compound & space group & method & formation energy per atom [eV atom⁻¹] \\
\hline
indium silicide (In4Si) & P-1, triclinic & DFT-HSE06 & 0.18 \\